First-principles data

formula & space group & case & method & E$_{surf}$ [J m⁻²] \\
\hline
CaBaS2 & R-3m & (11-20) surface, 4.2 Å film & SevenNet-0+D3(BJ) (machine-learned potential) & 0.8 \\
PtIrGeSi(0 1 0) slab & P2$_1$/m, no. 11 & 5.4 Å thick film & PET-OMat-S (machine-learned potential) & 1.5 \\